Crystal  Case  Method  Remark  Result
SiH3(NiPr2) adsorbed on the fluorinated α-Al2O3(0001) surface with a bridging F density of 15.3 nm⁻²  molecularly adsorbed at 0.73 per nm²  rev-vdW-DF2//r2SCAN+rVV10  not checked against measurements  adsorption energy (negative if bound) -0.39 eV
AlMe3 on H-terminated Si(100)-(2×1) with one H per dimer atom  molecularly adsorbed at 0.85 per nm²  HSE06-D3//r2SCAN+rVV10  not checked against measurements; counts from the monomer, though the vapour can be largely dimers  adsorption energy (negative if bound) -0.64 eV
RuCp2 adsorbed on amorphous SiO2 with 4.1 F per nm²  molecularly adsorbed at 0.69 per nm²  rev-vdW-DF2//r2SCAN+rVV10  not checked against measurements; one small patch, and a learned potential made the glass; the surface is metastable, as it has a lower form  adsorption energy (negative if bound) -0.51 eV
SiH3(NEt2) adsorbed on bare Cu(111)  molecularly adsorbed at 1.14 per nm²  r2SCAN+rVV10  this method missed its lab check  adsorption energy (negative if bound) -1.36 eV
TiCl4 adsorbed on a free monolayer of MoS2, with one top S in 16 missing  coverage 0.72 per nm², intact  RPBE-D3//r2SCAN+rVV10  not checked against measurements  adsorption energy (negative if bound) -0.54 eV
adsorbed AlF on Mo(321)  -  RPBE//rev-vdW-DF2  the same calculation in rev-vdW-DF2 missed its lab check  adsorption energy (negative if bound) -2.76 eV; formation energy (against Al(s), HF(g) and H2(g)) -2.71 eV
Hf(MeCp)2Me(OMe) adsorbed on 4H-SiC(0001), with one OH on each top Si atom  coverage 0.56 per nm², intact  rev-vdW-DF2//r2SCAN+rVV10  not checked against measurements; an idealized termination  adsorption energy (negative if bound) -0.63 eV
MeOH adsorbed on hydroxylated bixbyite In2O3(111), with 3.4 bridging OH per nm²  coverage 0.56 per nm², intact  r2SCAN+rVV10  not checked against measurements  adsorption energy (negative if bound) -1.21 eV
adsorbed POF3 on Rh(111)  -  RPBE//rev-vdW-DF2  the same calculation in rev-vdW-DF2 missed its lab check; some starts fell apart, so it may be short-lived  adsorption energy (negative if bound) 0.48 eV; formation energy (against H2O(g), PH3(g), HF(g) and H2(g)) -0.75 eV
InMe3 adsorbed on hydroxylated wurtzite ZnO(0001), with 5.6 bridging OH per nm²  coverage 0.92 per nm², intact  HSE06-D3//r2SCAN+rVV10  not checked against measurements; the slab has an unscreened polarization field; at best metastable, as a reacted form is lower in r2SCAN+rVV10; a bond of the surface opens  adsorption energy (negative if bound) -1.56 eV
adsorbed O3 on Ru(10-15)  -  RPBE//rev-vdW-DF2  the same calculation in rev-vdW-DF2 missed its lab check; some starts fell apart, so it may be short-lived  adsorption energy (negative if bound) -3.33 eV; formation energy (against H2O(g) and H2(g)) 5.23 eV
cyclo[C(CH2CH3)(SiCl3)CHCHCHCH] adsorbate on the Ru/Si-terminated (110) facet of RuSi (CsCl type)  -  r2SCAN+rVV10//rev-vdW-DF2  the same calculation in rev-vdW-DF2 missed its lab check  adsorption energy (negative if bound) -1.08 eV; formation energy (against CH4(g), SiH4(g), HCl(g) and H2(g)) 4.39 eV
HF–graphene adsorption complex (freestanding sheet)  molecularly adsorbed at 0.77 per nm²  rev-vdW-DF2//r2SCAN+rVV10  not checked against measurements  adsorption energy (negative if bound) -0.13 eV
Al(Me-amd)(CH3)2 adsorbed on Co(0001)  Me-amd: N,N'-dimethylacetamidinate  r2SCAN+rVV10//rev-vdW-DF2  the same calculation in rev-vdW-DF2 missed its lab check  adsorption energy (negative if bound) -1.90 eV; formation energy (against Al(s), CH4(g), NH3(g) and H2(g)) 3.36 eV
CF2 adsorbate on a fluorinated anatase TiO2(101) slab with 5.2 nm⁻² terminal F and 5.2 nm⁻² bridging F  molecularly adsorbed at 0.86 per nm²  ωB97M-V//r2SCAN+rVV10  not checked against measurements; at best metastable, as a reacted form is lower in r2SCAN+rVV10  adsorption energy (negative if bound) -0.13 eV
ZnEt2 adsorbed on amorphous HfO2 with 6.7 F per nm²  molecularly adsorbed at 0.84 per nm²  rev-vdW-DF2//r2SCAN+rVV10  not checked against measurements; one small patch, and a learned potential made the glass; the surface is metastable, as it has a lower form; a bond of the surface opens  adsorption energy (negative if bound) -0.76 eV
MoO2Cl2 on the 2×1 reconstructed Ge(100) surface terminated by one Cl per dimer atom  molecularly adsorbed at 0.78 per nm²  r2SCAN+rVV10  not checked against measurements  adsorption energy (negative if bound) -0.42 eV
CH4 adsorbed at the fluorinated (-111) face of monoclinic ZrO2, 18.0 F per square nanometre  molecularly adsorbed at 0.75 per nm²  rev-vdW-DF2//r2SCAN+rVV10  not checked against measurements; the surface is metastable, as it has a lower form  adsorption energy (negative if bound) -0.14 eV
W(NtBu)2(NMe2)2 adsorbed on bare NiSi(010), in the setting Pnma, whose b is the shortest axis  molecularly adsorbed at 0.44 per nm²  vdW-DF2  not checked against measurements; partly dissociated, with a bond stretched by over 18%; the thin slab distorts; the surface is metastable, as it has a lower form  adsorption energy (negative if bound) -1.20 eV
SiCl4 on the clean bixbyite Y2O3(111) surface  molecularly adsorbed at 0.52 per nm²  rev-vdW-DF2//r2SCAN+rVV10  not checked against measurements; at best metastable, as a reacted form is lower in r2SCAN+rVV10  adsorption energy (negative if bound) -0.64 eV
BCl3 adsorbed on TiN(111) with O occupying all sites of the next N layer  molecularly adsorbed at 1.08 per nm²  rev-vdW-DF2  not checked against measurements; an idealized termination  adsorption energy (negative if bound) -0.34 eV
trifluoroacetylacetone (enol) adsorbed on Si0.5Ge0.5(100)-(2×1), with one H on each dimer atom  molecularly adsorbed at 0.82 per nm²  RPBE-D3//r2SCAN+rVV10  not checked against measurements; one random arrangement of the alloy; at best metastable, as a reacted form is lower in r2SCAN+rVV10  adsorption energy (negative if bound) -0.29 eV
AlMe3 adsorbed on InP(100)-(2×2), ending in P dimers with one H each  molecularly adsorbed at 0.72 per nm²  ωB97M-V//r2SCAN+rVV10  not checked against measurements; counts from the monomer, though the vapour can be largely dimers; at best metastable, as a reacted form is lower in r2SCAN+rVV10  adsorption energy (negative if bound) -1.13 eV
H2O adsorbed on the bare (100) facet of Ni  molecularly adsorbed at 1.04 per nm²  r2SCAN+rVV10 in VASP  this method missed its lab check  adsorption energy (negative if bound) -0.73 eV
SiH4(ads) on Si-terminated TiSi2(111), C54 phase  -  r2SCAN+rVV10//rev-vdW-DF2  the same calculation in rev-vdW-DF2 missed its lab check; a pose with a barely broken bond is lower; some starts fell apart, so it may be short-lived  adsorption energy (negative if bound) -0.19 eV
CH3CHCH2 adsorbed on Si-terminated hexagonal MoSi2(10-11)  -  r2SCAN+rVV10//rev-vdW-DF2  the same calculation in rev-vdW-DF2 missed its lab check  adsorption energy (negative if bound) -1.63 eV; formation energy (against CH4(g) and H2(g)) 1.54 eV
Ru(acac)2(CO)2 adsorbed on Al-terminated RuAl(100)  acac: acetylacetonate  RPBE//rev-vdW-DF2  the same calculation in rev-vdW-DF2 missed its lab check  adsorption energy (negative if bound) -1.54 eV; formation energy (against Ru(s), CH4(g), H2O(g) and H2(g)) 14.92 eV